Computed values

Task: estimate the r²SCAN+rVV10 on rescaled r²SCAN geometries result for the C interstitial (Cᵢ) in V₂N in P3̄1m (most stable site, C taken from CH4 with release of H2) (remark: not checked against measurements; the lowest interstitial has a host atom off its site, which may take a high barrier to reach; in the undisturbed crystal it would dissolve less, bind to vacancies more strongly and perhaps move faster).
Answer: solution energy (without zero-point energy) 1.10 eV and solution energy (with zero-point energy from r2SCAN) 0.56 eV

Task: estimate the B3LYP-D4/C-PCM with no outer waters result for the monoanion [VO(C₆H₄O₂)(OH)₂(H₂O)]⁻ in water solution (distorted octahedral, singlet, ligand bound by 2 phenolic O; ligand, in any protonation state: catecholate).
Answer: O-H bond length of the most positive H 0.970 Å, zero-point energy 369.2 kJ/mol and coordination number of V 6

Q: What does LDA on r²SCAN+rVV10 geometries give for an MFM capacitor at 0 V (ferroelectric: Pca21 Hf₀.₅Zr₀.₅O₂ (111), both electrodes: Pt (111)) (6 cation planes thick, ordered alloy, fcc Pt strained to fit the film, abrupt single-domain model, polarization counted from cubic fluorite, with Nb in place of all the outermost cations and 1/2 O added for each outermost cation at its top interface) (remark: not checked against measurements; an electrode reconstructed; rough, as the potential in the film isn't linear; such voltages were far off in lab checks, mostly with the wrong sign)?
A: The built-in voltage (top electron barrier minus bottom, at zero displacement field) is -0.43 V.

Task: estimate the rev-vdW-DF2 result for the band of the bend of OH bonded to two Hf (the 2nd highest in wavenumber of 3 such; 3 modes per cell) at the reacting site before the step O-H* + MoO2Cl2 → O-MoO2Cl* + HCl on hydroxylated monoclinic HfO2(001), with 7.6 bridging OH per nm² (1.1 nm² cell) (remark: not checked against measurements).
Answer: infrared intensity (per cell, field normal to the surface) 55 km/mol

Q: What does ωB97M-V/SMD//B3LYP-D4 give for the aqueous etch step in which H2O cleaves the Ge-Ge bond of Ge(GeH₃)₂(OH)-GeH₃ (cluster model of Ge) with assistance from H₃PO₄ (3 further explicit waters, etchant at 1 mol/L, direct path with no adduct) (remark: this method missed its lab check; ωB97M-V's barriers for Ge and SiGe are far above those from measured etch rates)?
A: The Gibbs energy barrier at 25 °C (largest rise from the reactants or any minimum reached first) is 144.3 kJ/mol, the log10 of the Eyring rate per bond in s⁻¹ (25 °C, 1 mol/L of etchant) is -12.5 and the log10 of the second-order Eyring rate constant per bond in L mol⁻¹ s⁻¹ (25 °C, dilute limit) is -12.5.

Q: What does r²SCAN ΔSCF on r²SCAN+rVV10 geometries give for a Si atom (in C5H14OSbSiTe; bonded to 3 C and Te) of the adsorbed product of the step O-Sb(OEt)2* + Te(SiMe3)2 → O-Sb(OEt)(Te(SiMe3))* + SiMe3(OEt) (earlier: Sb(OEt)3 binds at O-H and loses OEt as EtOH) on α-cristobalite SiO₂(101) surface with 4.9 single silanol groups per nm² (coverage 0.61 per nm²) (remark: its lab check passed, but had no case like this; the product may have lower forms; less sure, as electrons probably drifted into a level that the hole pulls down)?
A: The core-level Si 2p3/2 binding energy (from the vacuum level of the adsorbate-free surface, calibrated to one measured line) is 105.98 eV, the core-level Si 2p3/2 binding-energy shift (relative to the substrate's own line) is -2.67 eV and the final-state (screening) part of the Si 2p3/2 shift (relative to the substrate's own line) is -0.93 eV.

Task: estimate the RPBE result for C at the (530)[001] Σ17 symmetric tilt GB in bcc W (one solute atom per 0.88 nm²) (remark: the same calculation in r2SCAN missed its lab check).
Answer: segregation energy from an interstitial site in bulk W (negative if bound) (most stable site) -2.51 eV

Task: estimate the DFT (r2SCAN) result for Fe diffusing by the vacancy mechanism in IrO₂ in P4₂/mnm (on Ir's site, paired with a vacancy of Ir) (remark: not checked against measurements).
Answer: solute-vacancy binding energy (positive if they attract) 0.01 eV

Task: estimate the r²SCAN ΔSCF result for a defect pair of substitutional Si on the As site and the H interstitial (Si_As–Hᵢ) in c-BAs (charge 0, atom: Si with 1 H at 1.58 Å and 3 B at 1.98 to 2.00 Å, part of the defect) (remark: such values missed their lab check; one k-point can split like atoms by about 0.3 eV; the frozen core may make Si's shifts 10 to 20% too large).
Answer: core-level Si 2p binding-energy shift (relative to Si on B's site at charge +1) -0.99 eV, initial-state part of the Si 2p shift (relative to Si on B's site at charge +1) -1.33 eV and final-state (screening) part of the Si 2p shift (relative to Si on B's site at charge +1) 0.34 eV

Q: What does RPBE//rev-vdW-DF2 give for CH₃CH₂CHCH₂ on Rh(100) (remark: the same calculation in rev-vdW-DF2 missed its lab check)?
A: The adsorption energy (negative if bound) is -0.31 eV and the formation energy (against CH4(g) and H2(g)) is 3.52 eV.

Q: What does rev-vdW-DF2 on r²SCAN+rVV10 geometries give for one triplet O2 molecule in a-MgSiO₃ (at one cell's lowest site, centred 2.6 Å from the nearest atom of the undisturbed glass, closest contact O to Mg 2.31 Å) (remark: not checked against measurements; a learned potential made the glass; bonds of the glass change; the search can miss sites where the gas takes an electron or reacts)?
A: The solution energy (from the free gas, negative if bound) is 0.24 eV.

Task: estimate the r²SCAN+rVV10 result for the band of the bend of OH bonded to Ga and In (the lower in wavenumber of 2 such; one mode per cell) at the reacting site before the step O-H* + O-SiMe2(NMe2)* → (O)2SiMe2* + HNMe2 (earlier: SiMe2(NMe2)2 binds at O-H and loses NMe2 as HNMe2) on amorphous InGaZnO₄ with a surface OH density of 6.9 nm⁻² (1.2 nm² cell) (remark: one small patch, and a learned potential made the glass).
Answer: share of the named motion in the band 55 %

Task: estimate the r²SCAN+rVV10 result for the reaction La-O + H2S → La-SH + H-O of one molecule with one La-O bond in a-La₂Si₂O₇ (at one 2.51 Å bond picked as typical, with the attacked La bonded to 8 O, and the leaving O to 1 Si and 3 La at angles of 103°, 106° and 118° to the bond) (remark: this method missed its lab check on reaction energies; a learned potential made the glass; other bonds change too; the search is unsure in glasses with a metal; the molecule splits at another bond first; the attacked bond doesn't fully break; counted from a lower form of the glass).
Answer: reaction energy (from the free gas and the empty glass, negative if favourable) 0.69 eV

Task: estimate the hybrid DFT (HSE06) result for C on O's site with added H near the interface of amorphous SiO2 on amorphous InGaZnO4 (2.2 Å into the amorphous InGaZnO4 from interface 2) (remark: one site in one model; one charge is only metastable; the glass itself may hold the carrier; the passivant doesn't stay bonded at the defect; includes a wider rearrangement of the stack; an unsure charge correction; this method missed its lab check).
Answer: transition level above valence band of amorphous InGaZnO4 (+7/+5) 3.33 eV and transition level above valence band of amorphous InGaZnO4 (+7/-1) 2.91 eV

Task: estimate the DFT (PBEsol) result for Mn at the coincidence interface of Ir(111) with Si-terminated 3C-SiC(111) (one solute atom per 0.77 nm², matched at 4:3 surface cells, rotated by 30°, SiC strained by 1.9% and 1.9%) (remark: the same calculation in r2SCAN missed its lab check; an idealized interface, with no sites tried inside the SiC; the conductor would break within itself first; includes a transfer of charge that parted faces wouldn't have).
Answer: Rice-Wang change in the work of separation per solute atom (negative if embrittling) (solute on the SiC fracture surface) 1.02 eV

Q: What does rev-vdW-DF2 give for BHI₂ on Mo(111) (remark: this method missed its lab check on binding energies; some starts fell apart, so it may be short-lived)?
A: The harmonic free energy of adsorption at 10 Pa (200 °C) is 0.02 eV, the harmonic free energy of adsorption at 10 Pa (300 °C) is 0.28 eV and the harmonic free energy of adsorption at 10 Pa (400 °C) is 0.52 eV.